[r2SCAN] LaRhGa (P4/nmm), zinc replacing gallium (Zn_Ga), 1 out of 8: mean density of states in a window of roughly ±0.4 eV centred on EF = 0.691 states/eV per atom
[PBEsol] NbMo2 (P-3m1): mean density of states in a window of roughly ±0.2 eV centred on EF = 0.579 states/eV per atom, shear modulus (VRH average) = 106.3 GPa, isotropic Young's modulus in the Voigt–Reuss–Hill (VRH) scheme = 278.9 GPa, elastic tensor component C11 = 382.0 GPa, elastic tensor component C12 = 167.3 GPa, elastic tensor component C13 = 191.4 GPa
[AM05] Mg3Y3Ag2Zn (P31m): mean density of states in a window of roughly ±0.4 eV centred on EF = 0.787 states/eV per atom
[r²SCAN-L] IrSnS4 (P2/m), sheet, layer number N = 1 (remark: doubtful: it includes the strain energy of another functional's geometry): ΔEf = -0.41 eV/atom
[HSE03] BaPt2Sb2 (C2/m), (110) surface, 14.3 Å film: calculated band gap Eg = 0.00 eV [expt.: bulk BaPt2Sb2 (monoclinic variant of CaBe2Ge2 type, C2/m): band gap = 0 eV (a metal, no gap)]
[PBEsol+DMFT] MgMn2SnO6 (R3): largest persistent d-electron local moment in the paramagnet = 4.801 Bohr magnetons, instantaneous d-shell moment (maximum over sites) = 4.821 Bohr magnetons
[r²SCAN+SOC] TiTaNbMo6 (Fmm2): mean density of states in a window of roughly ±0.4 eV centred on EF = 0.684 states/eV per atom
[HSE06] UV2O6 (P-31m), niobium replacing vanadium (Nb_V), 25% Nb doping (remark: doubtful): mean density of states in a window of roughly ±0.4 eV centred on EF = 0.000 states/eV per atom
[vdW-DF-cx] TaNb2W3 (110) (P4/mmm), 9.1 Å slab: mean density of states in a window of roughly ±0.2 eV centred on EF = 0.809 states/eV per atom
[HSE06] La2Rh (R-3m), (11-20) surface, 8.5 Å film: E_vac − EF = 2.91 eV
[DD-PBE0] WMo3S4Te4 (Pmm2), neutral molybdenum-on-tellurium antisite defect (Mo_Te) (next to 3 Mo), 24-atom supercell: calculated gap between the highest occupied and lowest unoccupied levels = 0.044 eV, M_tot per cell = 2 Bohr magnetons, maximum site-projected spin moment = 1.574 Bohr magnetons
[HSE06] SnB2O3F2 (P31m), sheet, layer number N = 1 (remark: doubtful): EA = 6.25 eV
[r²SCAN+D3(BJ)-ATM] TiAgZnIn (P4mm), tin replacing indium (Sn_In), 1 out of 8: ΔE_sub = 0.16 eV
[MACE-MPA-0 (machine-learned potential)] K2YO6I (110) (Fm-3m), 5.8 Å slab: surface formation energy = 1.00 J/m^2
[HSE06] Pt3Si (100) (Pnma), 8.3 Å slab: E_vac − EF = 4.97 eV
[HSE06] Sr2RuTlO6 (C2/m), barium replacing strontium (Ba_Sr), 1 out of 6 (remark: not the ground state): calculated widest gap in the density of states around EF = 1.384 eV, calculated gap between the highest occupied and lowest unoccupied levels = 1.384 eV, M_tot per cell = 7 Bohr magnetons, maximum site-projected spin moment = 2.170 Bohr magnetons
[PBEsol] Mn2FeGe3 (Cmmm), neutral germanium-on-iron antisite defect (Ge_Fe), 36-atom supercell: mean density of states in a window of roughly ±0.4 eV centred on EF = 0.622 states/eV per atom, spin polarization near the Fermi level = -20.46 %, M_tot per cell = 26.69 Bohr magnetons, maximum site-projected spin moment = 1.871 Bohr magnetons
[MACE-MPA-0+D3(BJ) (machine-learned potential)] HfZrS3Se (C2/m) (remark: without LO-TO splitting): highest Γ-point phonon frequency = 321 1/cm
[HSE06] Hf2AsP (R3m): mean density of states in a window of roughly ±0.4 eV centred on EF = 0.136 states/eV per atom
[LAK] GeSi4 (001) (I41/amd), H-capped slab of thickness 13.7 Å (remark: doubtful: it includes the strain energy of another functional's geometry): E_surf with the bulk solid and H2 molecules as reference states = 0.350 J/m^2
[HSE06] CdSnZn2Te4 (100) (C2/m), 20.5 Å slab: E_vac − EF = 4.55 eV
[r²SCAN+SOC] Ca3Ag2F8 (100) (P2/m), 6.7 Å slab (remark: doubtful: it includes the strain energy of another functional's geometry): surface formation energy = 0.32 J/m^2
[HISS] AgAlO2 (I-42d), (110) surface, 8.7 Å film: VBM depth below vacuum = 7.28 eV
[BEEF-vdW] Y4SiPTe2 (P2/m): mean density of states in a window of roughly ±0.4 eV centred on EF = 0.295 states/eV per atom
[HSE06] Sr2MgAu3Al4 (P-4m2), neutral magnesium-on-gold antisite defect (Mg_Au) (4-fold site), 30-atom cell, chemical potentials of the pure elements (remark: doubtful: it includes the strain energy of another functional's geometry): formation energy E_f = 1.09 eV
[PBEsol] AlB2-type YB2, iridium replacing yttrium (Ir_Y), 1 out of 8: ΔE_sub = 1.34 eV
[r2SCAN] CuIn2PSe2 (100) (I-4m2), 6.2 Å slab: surface formation energy = 0.62 J/m^2
[PBEsol] CsRb3Cu2P2 (Pm), potassium replacing cesium (K_Cs), 1 out of 4: ΔE_sub = -0.01 eV
[MACE-MPA-0 (machine-learned potential)] CsKPt2O4 (Amm2), (010) surface, 7.6 Å film: surface formation energy = 0.17 J/m^2
[LDA] WHfTe2S2 (Cm) (remark: doubtful: it includes the strain energy of another functional's geometry): ΔEf = -0.74 eV/atom
[PBEsol] Nb5Cr (Cmmm), (010) surface, 6.7 Å film: calculated band gap Eg = 0.00 eV
[r2SCAN] V4Fe5Ga (110) (P4/mmm), 8.0 Å slab (remark: doubtful): E_vac − EF = 4.53 eV